Task: estimate the scalar-relativistic r²SCAN result for an isolated system of one neutral tin atom and one neutral lutetium atom (lowest electronic state found).
Answer: highest occupied orbital energy (2.6 Å apart) -3.94 eV

Task: estimate the ωB97M-V//ωB97X-D3(BJ) result for dissociative ionization of gas-phase VOF by electron impact to give VF⁺ + O + 2e⁻ (remark: not checked against measurements; unsure, as CCSD(T) disagrees).
Answer: thermochemical threshold energy at 0 K 13.60 eV

Task: estimate the HSE06 ΔSCF on r²SCAN+rVV10 geometries result for a C atom (in CH3; bonded to 3 H, and to Si of the surface) of reacted AlMe2(OiPr) (split into C4H10AlO (on O) and CH3 (on Si)) on SiO2 (amorphous, 4.1 surface OH per nm²) (coverage 0.69 per nm²) (remark: not checked against measurements; one small patch, and a learned potential made the glass; the surface is metastable, as it has a lower form; other products may be lower).
Answer: core-level C 1s binding-energy shift (relative to C bonded to 3 H and Al in gaseous AlMe2(OiPr)) 0.64 eV

Task: estimate the r²SCAN-D4//ωB97X-D3(BJ) result for the product complex of the gas-phase silylation Mo(N(CH3)2)4 + SiH4 → Mo(N(CH3)2)3(SiH3) + HN(CH3)2 (singlet) (remark: not checked against measurements).
Answer: enthalpy at 298 K relative to the separated reactants 29.5 kJ/mol

Task: estimate the rev-vdW-DF2 result for Co(NO) adsorbed on Si-terminated CoSi2(111) precovered with 2.7 Co per nm² (1.12 nm² cell) (remark: the program warned about an electronic state).
Answer: net Bader charge on the adsorbate -0.18 e, work function change on adsorption 0.01 eV and highest harmonic wavenumber of the adsorbate 1814 cm-1

Task: estimate the PBE0-D3(BJ)//ωB97X-D3(BJ) result for the dissociation of gas-phase AgCl(NH3) on electron capture into neutral Cl and a loose fragment complex of overall formula Ag(NH3)⁻ (remark: not checked against measurements).
Answer: thermochemical threshold energy at 0 K 3.00 eV

Q: What does PBE0-D3(BJ)//ωB97X-D3(BJ) give for the gas-phase ion-pair formation e⁻ + TiHCl → TiH⁺ + Cl⁻ + e⁻ (remark: not checked against measurements)?
A: The thermochemical threshold energy at 0 K is 7.97 eV.

Q: What does r²SCAN on r²SCAN+rVV10 geometries give for an O atom (in CHO2; bonded to H and C) of reacted HCOOH (split into CHO2 (on Ru) and H (on Ru)) on clean (0001) surface of ruthenium (coverage 0.99 per nm²) (remark: other products may be lower)?
A: The Bader charge of O (ground state) is -1.19 e, the Bader charge of O (with the core hole, counting its charge) is -0.75 e and the adsorbate's gain of Bader electrons with the core hole (which overstates the charge transfer) is 0.63.